DFT results

| crystal | symmetry | case | functional | remark | result | expt. |
|---|---|---|---|---|---|---|
| IrZn2Sb | Cmc21 | - | r²SCAN+rVV10 | - | mass density 10.77 g/cm3; cohesive energy E_c 3.64 eV atom⁻¹; electronic density of states at the Fermi level N(E_F) 0.376 per eV per atom | - |
| Au5Ge3F | C2/m | - | r2SCAN | - | average volume per atom 19.0 Å³ per atom | - |
| MnFeB | Ima2 | (121) surface | r2SCAN | - | surface energy per unit area 2.43 J m⁻² | - |
| phosphorus(III) iodide | P6_3, hexagonal | - | r2SCAN | - | average volume per atom 43.7 Å³ per atom | - |
| Sr2ZnCoO4 | Pmc2_1, orthorhombic | - | HSE06 | - | enthalpy of formation -2.14 eV atom⁻¹ | - |
| Pr4Mn8GeSi3C4 | Pmm2, orthorhombic | species: O2 | r2SCAN | - | energy release (−ΔE) on reactive uptake of O2 10.62 eV per molecule; first-step gravimetric O2 capacity 1.3 % | - |
| YNiHfN3 | C2, monoclinic | - | r2SCAN | - | magnetic moment 0.00 μB/atom | - |
| CsK2LiGe2Si2 | Pnma, orthorhombic | (101) facet | r2SCAN | perhaps lowered by a distortion | surface energy per unit area 0.31 J m⁻² | - |
| Cu2NiF8 | P21 | - | r²SCAN+U | - | calculated E_g^dir 1.23 eV | - |
| CaMnO(SeO3) | P1 | - | r²SCAN+U | - | average volume per atom 13.9 Å³ per atom | - |
| LaAlSi2 | P3m1, trigonal | - | r2SCAN | - | bulk modulus B_0 77 GPa | - |
| Y3B2 | Pmma, orthorhombic | - | r2SCAN | - | largest atom-resolved magnetic moment 0.34 Bohr magnetons; net magnetization 0.00 T; magnitude of the spin polarization at the Fermi level 0.00 %; ferromagnetic stabilization energy relative to the lowest competing magnetic order -11 meV per magnetic atom | - |
| MgAu2S2 | P4_12_12, tetragonal | - | r²SCAN+rVV10 | - | mass density 7.05 g/cm3; energy relative to the most stable decomposition products 46 meV atom⁻¹; cohesive energy E_c 3.79 eV atom⁻¹ | - |
| Li5InTe4 | P-42m | - | HSE06 | - | calculated VBM–CBM gap 1.39 eV | - |
| calcium fluosilicate | R-3, rhombohedral | - | r2SCAN | - | mass density 2.80 g/cm3; energy relative to the most stable decomposition products -65 meV atom⁻¹; cohesive energy E_c 5.27 eV atom⁻¹ | CaSiF6 (tetragonal): density = 2.662 g/cm³ |
| Y2Fe3Si4 | Cmcm, orthorhombic | - | r2SCAN | - | average volume per atom 16.1 Å³ per atom | - |
| zirconium dicarbonate | P2_1/c, monoclinic | - | r²SCAN+rVV10 | - | average volume per atom 12.4 Å³ per atom | - |
| TaNb2Se5 | R3m, rhombohedral | - | r²SCAN+rVV10 | - | enthalpy of formation -1.01 eV atom⁻¹ | - |
| MnCoB | Ima2, orthorhombic | - | r2SCAN | - | magnetic moment 1.36 μB/atom | - |
| NiScRhO5 | P2_1/c, monoclinic | - | r²SCAN+U | - | largest atom-resolved magnetic moment 1.46 Bohr magnetons; net magnetization 0.00 T; magnitude of the spin polarization at the Fermi level 92 %; ferromagnetic stabilization energy relative to the lowest competing magnetic order -29 meV per magnetic atom | - |
| BiCo2GaO5 | Cmcm, orthorhombic | - | HSE06+D3 | - | calculated E_g^dir 3.48 eV; mass density 8.17 g/cm3 | - |
| CdI2-type stannic selenide | - | (0001) facet | r²SCAN+rVV10 | - | ionization energy 6.33 eV | - |
| Cu7O3(AsO4)F5 | Fdd2, orthorhombic | - | HSE06 | - | calculated VBM–CBM gap 3.03 eV | - |
| Ru34AlO2 | P-3m1, trigonal | - | r2SCAN | - | enthalpy of formation -0.22 eV atom⁻¹ | - |